| formula | case | theory | remark | minimum He ion energy to give the threshold recoil [eV] | minimum Ne ion energy to give the threshold recoil [eV] | minimum Ar ion energy to give the threshold recoil [eV] | minimum Kr ion energy to give the threshold recoil [eV] | minimum Xe ion energy to give the threshold recoil [eV] | minimum electron energy to give the threshold recoil [keV] |
|---|---|---|---|---|---|---|---|---|---|
| initially bare amorphous HfO2, then modified (O replaced by 2 F: 0.8 per nm²) | recoil ejection of F from the surface, kick along the outward normal to the F atom, which has 2 F-Hf bonds to the surface and lies 0.57 Å below the highest atom, 1.19 nm² cell at 0 K | r²SCAN molecular dynamics | not checked against measurements; the fragment may still share charge with the slab where its flight was stopped; a learned potential made the glass; from the kinematics of one elastic head-on hit from behind, so not a sputtering threshold | 15.8 | 9.09 | 10.4 | 15.1 | 20.6 | 73.4 |
| Br-modified Al(110) (2.2 Br nm⁻² added to the bare surface) | recoil ejection of Br from the surface, kick along the outward normal to the Br atom, which has 1 Br-Al bond to the surface and is outermost, 0.90 nm² cell at 0 K | r²SCAN molecular dynamics | this method missed its lab check on differences between elements' cohesive energies; from the kinematics of one elastic head-on hit from behind, so not a sputtering threshold | 18.2 | 5.12 | 3.71 | 3.30 | 3.51 | 109 |
| Br-modified Ge(100) (4.7 Br atoms/nm² added to the clean p(2×2) buckled-dimer surface) | recoil ejection of Br from the surface, kick along the outward normal to the Br atom, which has 1 Br-Ge bond to the surface and is outermost, 1.28 nm² cell at 0 K | r²SCAN molecular dynamics | this method missed its lab check on differences between elements' cohesive energies; from the kinematics of one elastic head-on hit from behind, so not a sputtering threshold | 19.7 | 5.57 | 4.03 | 3.59 | 3.81 | 117 |